DFT results

HSE06 run on CaFeOS in P21, biaxially strained by +2.4% in the (100) plane (remark: doubtful: a label or description may not fit the structure that was computed) finished: out-of-plane strain normal to (100) = -1.613 %
r2SCAN+D3(BJ) run on ordered Al2S2Te0.5Se0.5 in Cm, biaxially strained by -4.5% in the (100) plane finished: out-of-plane strain normal to (100) = 5.100 %
r²SCAN run on BiSbV2O8 in P2, biaxially strained by +4.5% in the (100) plane (remark: doubtful: two programs disagree under PBEsol) finished: out-of-plane strain normal to (100) = 1.562 %
r²SCAN run on CsH2N in Cm, +1% biaxial strain in the (100) plane finished: out-of-plane strain normal to (100) = -0.968 %
r²SCAN run on ordered In1.25Ga0.25Al0.5O3 in P1, biaxially strained by +2% in the (100) plane finished: out-of-plane strain normal to (100) = -1.935 %
r²SCAN run on HgMoO4 (mercury(II) molybdate) in C2/c, biaxially strained by -1.2% in the (100) plane finished: out-of-plane strain normal to (100) = 0.872 %